Calculated properties

formula & space group & case & method & result \\
\hline
Cd₅S₂SeTe₂ & R3m & [0001] axis strained uniaxially by -2.25% & DFT-r2SCAN & E_strained − E_unstrained 2.770 meV/atom; applied uniaxial stress (σ > 0 for tension) -1.302 GPa \\
ordered W₀.₅Mo₀.₅Se₂ & P-6m2 & ε_biax = +2.4% in the (0001) plane & PET-MAD-S 1.6+D3(BJ) (machine-learned potential) & E_strained − E_unstrained 14.70 meV/atom; avg. in-plane stress (+ = tension) 4.596 GPa \\